Computed values

Calculations on a Pb$_{\mathrm{Ti}}$ center in delta-TiH$_{2}$ (Fm$\bar{3}$m, No. 225) (sublattice concentration 1/8) with r2SCAN yield a lattice constant a of 4.541 Å, a mean distance from the doped site to its 8 nearest neighbours of 2.454 Å and a change in volume per atom of 9.200 %.
With r2SCAN, we obtain for a (10$\bar{1}$0)-oriented surface of Rb$_{2}$SnF$_{6}$ (P$\bar{3}$m1, No. 164) (10.7 Å thick layer) an ionization potential of 7.91 eV.
Calculations on a sheet of PtS$_{2}$ (P$\bar{3}$m1, No. 164) (1-layer-thick film) with LDA yield an electron affinity of 4.77 eV.
With PBEsol, we obtain for a neutral In$_{\mathrm{Cu}}$ center in AgCuIn$_{4}$ (I422, No. 97) (relative to the pure elements, supercell of 24 atoms) a formation energy of 0.43 eV.
With PET-MAD-S 1.6 (machine-learned potential), we obtain for Pb$_{3}$SeTe$_{2}$ (P$\bar{3}$m1, No. 164) a formation energy of -0.57 eV/atom.
With PBE, we obtain for a sheet of HfZrP$_{2}$ICl (remark: doubtful: it includes the strain energy of another functional's geometry) an energy of mixing from HfZrP2Cl2 and HfZrP2I2 as such sheets of 1.372 meV/atom.
Calculations on a sheet of BiInSe3 (R3m) (1 layer) with r2SCAN+D4 yield a calculated smallest direct gap of 1.870 eV.
With LDA, we obtain for YInAlGaO$_{6}$ (R3, No. 146) an electron effective mass of 0.33 m_e.